Calculated properties

r2SCAN+rVV10 run on VMn2O5 (Pnma) finished: modulus of rigidity (G) = 49 GPa, Young's modulus = 131 GPa
r2SCAN meta-GGA run on gallium(III) arsenide finished: modulus of rigidity (G) = 48 GPa, Young's modulus = 117 GPa [measured: shear modulus 46.6 GPa, Young's modulus 119 GPa (single crystal)]